crystal	symmetry	system	theory	remark	result
YIrH₆	R3̄m, no. 166	gap: HSE06, wavelength: 193, period: 100, width: 30, height: 150	an index that was given by hand	with an index that was given by hand	wire-grid extinction ratio at 193 nm 47.8 dB; wire-grid transmittance at 193 nm 27 %; film's refractive index n at 193 nm 2.22; film's extinction coefficient k at 193 nm 1.22
Ba5In4Sb6	Pmmn	-	r2SCAN+rVV10	-	density 5.67 g/cm³; energy above competing phases -21 meV/atom; cohesive energy 3.52 eV/atom
Hg2In4Pb3	P-3m1	(0001) surface	r2SCAN	-	work function 3.98 eV
Hg₂Cd₂GeS₆	Cc, no. 9	-	HSE06	-	calculated band gap 1.79 eV
Zn4Si10O23F2	C2	-	r2SCAN, of the electrons alone, at long wavelengths	-	birefringence 0.035; refractive index 1.532
spinel zinc gallate	-	-	r2SCAN	-	volume 10.3 Å³/atom
chromous chloride	Pnnm, no. 58	-	r2SCAN	-	bulk modulus 20 GPa
LiMg4Cd2Ga	I4/mcm	(211) surface	r2SCAN	-	surface energy 0.70 J/m2